With r²SCAN, we obtain for Zn substituting for In in InPS₂Se₂ in P1, No. 1 (1 in 6) a lattice constant a of 5.844 Å, a lattice constant b of 5.842 Å, a lattice constant c of 6.129 Å, a mean distance from the doped site to its 4 nearest neighbours of 2.416 Å and a change in volume per atom of -1.869 %.

With r²SCAN, we obtain for Fe3Co3Ni4 in P3m1 a lattice constant a of 2.480 Å and a lattice constant c of 20.54 Å.